DFT results

When an O atom (bonded to 1 In and 2 Ga at 1.82 to 2.09 Å) in amorphous InGaZnO4 (cooled at 270 K/ps) (defect-free, quenched sample 1) is calculated with r²SCAN with semicore states (remark: such values missed their lab check; a learned potential made the glass), the ¹⁷O quadrupolar coupling constant C_Q is 4.78 MHz.